Task: estimate the HSE06 ΔSCF on r²SCAN geometries result for an O atom (neighbours Ga at 1.85 Å (which has 4 O), Ga at 1.89 Å (4 O), Ga at 1.89 Å (4 O)) in amorphous In-Ga-O with In:Ga = 1:5 (defect-free, melt-quenched sample 4) (remark: not checked against measurements; a learned potential made the glass).
Answer: ΔEB(O 1s) with respect to the pristine-film O average 0.40 eV

Task: estimate the r²SCAN ΔSCF result for an O atom (neighbours Ga at 1.91 Å (which has 3 O), Zn at 1.97 Å (4 O), In at 2.20 Å (6 O), Zn at 2.24 Å (5 O); 2.88 Å from the defect) at an O vacancy holding one H (charge -1; as H on metal; the missing O was bonded to 1 In, 1 Ga and 1 Zn; nearest metals Zn at 1.7 Å, In at 1.9 Å, Ga at 2.3 Å, Ga at 2.6 Å and Ga at 3.1 Å) in non-crystalline InGaZnO4 (remark: not checked against measurements; a learned potential made the glass; it may ionize in a larger cell; metals trap two of the electrons, and in HSE06 such forms are almost never as stable as charge +1; without the cell's charged background, about 0.2 eV higher per unit of positive charge).
Answer: ΔEB(O 1s) with respect to the pristine-film O average -0.09 eV

Task: estimate the HSE06 ΔSCF on r²SCAN geometries result for an O atom (neighbours Ga at 1.84 Å (which has 4 O), Zn at 1.90 Å (4 O), Zn at 1.96 Å (4 O); 3.99 Å from the defect) at an O vacancy holding two H (charge 0; as two H on metals; the missing O was bonded to 4 Zn; nearest metals Zn at 1.6 Å, Zn at 2.1 Å, Zn at 2.1 Å, Zn at 2.7 Å and Zn at 3.5 Å) in amorphous Ga-Zn-O with Ga:Zn = 1:5 (remark: not checked against measurements; a learned potential made the glass; includes a lasting rearrangement of the glass).
Answer: ΔEB(O 1s) with respect to the pristine-film O average 0.11 eV

Task: estimate the HSE06 ΔSCF result for an O atom (bonded to 1 H at 0.98 Å, 1 Ga at 1.96 Å, 1 Zn at 1.97 Å and 1 In at 2.26 Å; bonded to the added H; 4.9 Å into the amorphous InGaZnO4 from the interface) at an O vacancy with added 2 H (charge +4; 5.5 Å into the amorphous InGaZnO4 from the interface) in a stack of amorphous HfO2 on amorphous InGaZnO4 (remark: atoms' shifts narrowly missed their lab check; one small model of the interface; includes a wider rearrangement of the stack; atoms move off their sites; the passivant doesn't stay bonded at the defect).
Answer: O 1s BE shift vs. the same atom without the defect 2.23 eV

Task: estimate the r²SCAN ΔSCF on HSE06 geometries result for an O atom (bonded to 1 H at 0.97 Å, 1 Al at 1.80 Å and 1 Hf at 2.15 Å; bonded to the added H; 0.5 Å into the amorphous HfO2 from the interface) at an O vacancy with added H (charge +3; 1.2 Å into the amorphous HfO2 from the interface) in a stack of a-HfO2-coated a-Al2O3 (remark: atoms' shifts narrowly missed their lab check; one small model of the interface; includes a wider rearrangement of the stack; atoms move off their sites; the passivant doesn't stay bonded at the defect).
Answer: O 1s BE shift vs. the same atom without the defect 1.92 eV

Task: estimate the r²SCAN ΔSCF result for the O atom (of those within 4 Å) whose 1s level changes most at interstitial H (charge -1) in In-Ga-Zn oxide (amorphous, 2:1:3 metal atomic ratio) (remark: not checked against measurements; a learned potential made the glass; without the cell's charged background, about 0.2 eV higher per unit of positive charge; some sites aren't minima in HSE06; some sites include a lasting rearrangement of the glass; most sites probably have a lower form).
Answer: ΔEB(O 1s) relative to the O average in the defect-free film (mean of 28 sites) -0.31 eV, O 1s core-level binding energy shift relative to the O average in the defect-free film (minimum over 28 sites) -0.95 eV, highest of 28 site-resolved oxygen 1s binding-energy shifts, with the oxygen mean in the defect-free film taken as zero 0.42 eV, average O 1s binding energy of the 3 sites bonded to 1 Ga and 3 Zn minus the average for O in the defect-free film -0.18 eV, average O 1s binding energy of the 3 sites bonded to 2 In and 1 Ga minus the average for O in the defect-free film -0.65 eV and average O 1s binding energy of the 3 sites bonded to 2 In and 1 Zn minus the average for O in the defect-free film -0.63 eV

Task: estimate the r²SCAN ΔSCF result for an O atom (neighbours Zn at 1.97 Å (which has 4 O), Zn at 2.02 Å (5 O), In at 2.13 Å (6 O), In at 2.17 Å (6 O)) in amorphous In-Zn-O with In:Zn = 2:1 (defect-free, melt-quenched sample 5) (remark: not checked against measurements; a learned potential made the glass).
Answer: ΔEB(O 1s) with respect to the pristine-film O average 0.24 eV

Q: What does r²SCAN ΔSCF give for an O atom (of a hydroxyl; neighbours In at 2.14 Å (which has 5 O), Zn at 2.21 Å (4 O), In at 2.27 Å (6 O); H at 0.984 Å; 0.98 Å from the defect) at interstitial H (charge -1; as a hydroxyl; nearest metals In at 2.4 Å, Ga at 2.5 Å, In at 2.5 Å, In at 2.6 Å and Zn at 2.7 Å) in amorphous In-Ga-Zn oxide (In:Ga:Zn = 4:1:1) (remark: a learned potential made the glass; it may ionize in a larger cell; metals trap two of the electrons, and in HSE06 such forms are almost never as stable as charge +1; includes a lasting rearrangement of the glass; without the cell's charged background, about 0.2 eV higher per unit of positive charge)?
A: The ΔEB(O 1s) with respect to the pristine-film O average is 1.92 eV.

Q: What does HSE06 ΔSCF on r²SCAN+rVV10 geometries give for an O atom (bonded to C, and to Hf of the surface) of intact adsorbed HCOOH on hydroxylated m-HfO2(001) slab with 7.6 bridge-bonded OH per nm² of surface (coverage 0.95 × 10¹⁴ cm⁻²) (remark: not checked against measurements; at best metastable, as a reacted form is lower)?
A: The O 1s binding energy minus that of O bonded to C in gaseous HCOOH is -0.67 eV.

Task: estimate the r²SCAN ΔSCF on r²SCAN+rVV10 geometries result for an O atom (bonded to H and C, and to Co of the surface) of intact adsorbed CF3COOH on bare Co(0001) slab (coverage 1.19 × 10¹⁴ cm⁻²) (remark: not checked against measurements).
Answer: O 1s BE shift (adsorbate-free surface WF added, ref. O bound to H and C in CF3COOH gas) -3.32 eV, initial-state part of the O 1s shift (relative to O bonded to H and C in gaseous CF3COOH, after adding the adsorbate-free surface's work function) -0.15 eV and final-state (screening) part of the O 1s shift (relative to O bonded to H and C in gaseous CF3COOH, after adding the adsorbate-free surface's work function) -3.17 eV

Q: What does r²SCAN ΔSCF give for an O atom (bonded to 2 Ta at 1.87 to 1.92 Å with an angle of 157°; 3.4 Å from the defect's centre; 5.2 Å into the amorphous Ta2O5 from the electrode's outer plane) at N on O's site (2.0 Å into the amorphous Ta2O5 from the electrode's outer plane) in a stack of amorphous Ta2O5 capacitor with TiN(001) electrodes and 5.2 excess O atoms per nm² (remark: atoms' shifts narrowly missed their lab check; one small model of the interface)?
A: The O 1s BE shift vs. the same atom without the defect is -0.25 eV.

Task: estimate the HSE06 ΔSCF result for an O atom (bonded to 3 Al at 1.79 to 1.85 Å; 2.3 Å from the defect's centre; 2.7 Å into the amorphous Al2O3 from the interface) at an O vacancy (charge +2; 2.8 Å into the amorphous Al2O3 from the interface) in a stack of Al2O3 on Si(001) (remark: atoms' shifts narrowly missed their lab check; one small model of the interface; includes a wider rearrangement of the stack).
Answer: oxygen 1s binding energy minus its average over the interior of the amorphous Al2O3 lacking the defect 1.31 eV

Task: estimate the PBEsol ΔSCF on r²SCAN geometries result for an O atom (bonded to 1 Si at 1.68 Å and 2 Hf at 2.06 to 2.17 Å; bonded to the added Si; 3.9 Å into the monoclinic HfO2(010) from the electrode's outer plane) at Si on Hf's site (3.2 Å into the monoclinic HfO2(010) from the electrode's outer plane) in a stack of monoclinic HfO2(010) between Pt(111) electrodes (remark: atoms' shifts narrowly missed their lab check; one small model of the interface; atoms move off their sites).
Answer: O 1s BE shift vs. the same atom without the defect 0.95 eV, O 1s binding-energy shift excluding final-state screening, vs. the same atom with no defect 0.54 eV and final-state relaxation contribution to the O 1s BE shift vs. the same atom with no defect 0.41 eV

Q: What does r²SCAN ΔSCF give for an O atom (neighbours In at 2.11 Å (which has 6 O), In at 2.11 Å (6 O), In at 2.27 Å (6 O), In at 2.64 Å (6 O)) in non-crystalline In2O3 (defect-free, melt-quenched sample 5) (remark: not checked against measurements; a learned potential made the glass)?
A: The ΔEB(O 1s) with respect to the pristine-film O average is -0.13 eV.

Q: What does r²SCAN ΔSCF on HSE06 geometries give for an O atom (bonded to 2 Si at 1.60 to 1.62 Å with an angle of 131°; 5.0 Å from the defect's centre; 2.5 Å into the amorphous SiO2 from the SiO2/Hf0.5Zr0.5O2 interface nearest the channel's lower face) at an O vacancy (charge +2; 0.9 Å into the amorphous Hf0.5Zr0.5O2 from the SiO2/Hf0.5Zr0.5O2 interface nearest the channel's lower face) in a stack of Si(001)/SiO2/Hf0.5Zr0.5O2 stack (remark: atoms' shifts narrowly missed their lab check; one small model of the interface; includes a wider rearrangement of the stack; atoms move off their sites)?
A: The O 1s binding energy shift with respect to the average peak position within the amorphous SiO2 on top of the channel without the defect is -0.01 eV.

Task: estimate the HSE06 ΔSCF result for an O atom (bonded to 1 H at 0.99 Å, 1 Si at 1.69 Å and 1 Zn at 2.05 Å; bonded to the added H; 0.2 Å into the amorphous InGaZnO4 from the interface) at an O vacancy with added H and F (charge +2; 0.3 Å into the amorphous InGaZnO4 from the interface) in a stack of a-SiO2-coated a-InGaZnO4 (remark: atoms' shifts narrowly missed their lab check; one small model of the interface; includes a wider rearrangement of the stack).
Answer: O 1s BE shift vs. the same atom without the defect 2.93 eV